Computed values

Task: estimate the MACE-MPA-0 (machine-learned potential) result for In4Al3P4As3 [R3m, no. 160] (under 1.5 GPa pressure).
Answer: volume per atom 24.6 Å^3/atom

Task: estimate the mBJ result for K5AgO2Po [P4/mmm, no. 123].
Answer: computed lowest direct bandgap 2.951 eV

Q: What does AM05 give for Ba2CoAuN2 [Pmmm, no. 47] (fixed Ba2CoCuN2 cell)?
A: The net spin moment is 0.00 Bohr magnetons per atom.

Q: What does M08-HX give for Ba2Ag2ZnO2Te2 [I4/mmm] (on the lattice of Ba2Ag2ZnO2Se2)?
A: The computed energy band gap is 4.46 eV.

Q: What does PET-OMAD-S+D3(BJ) (machine-learned potential) give for ordered Cd0.375Zn0.625Te [R3m, no. 160] (under 6 GPa pressure)?
A: The volume per atom is 26.5 Å^3/atom.

Q: What does r²SCAN+D3(BJ) give for C8O4Te2 [Pnnm, no. 58]?
A: The formation energy from the elements is 0.01 eV/atom.

Q: What does HSE06 give for Ta5Pt [C2/m, no. 12]?
A: The computed energy band gap is 0.00 eV.

Q: What does LDA give for In2Al2BP5 [Cm, no. 8] (remark: doubtful: it includes the strain energy of another functional's geometry)?
A: The formation energy from the elements is -0.27 eV/atom.

Q: What does r2SCAN give for InAlB2N4 [P3m1, no. 156]?
A: The hole effective mass (harmonic mean over directions) is 0.691 m_e and the median energy of optical transitions is 8.521 eV.

Task: estimate the HSE06 result for BaCaNH [P63mc] (+2.4% uniaxial strain along [0001], other dimensions held).
Answer: computed energy band gap 2.69 eV

Q: What does r2SCAN give for PbMgZnSe3 [P3m1]?
A: The hole effective mass (harmonic mean over directions) is 0.677 m_e.

Task: estimate the LDA result for Nb5Mo4Co [P4/mmm].
Answer: reflectance R at λ = 589 nm 61.34 %, n at 589 nm 3.155, absorption index k at 589 nm 3.922, n at 193 nm 0.819 and absorption index k at 193 nm 2.937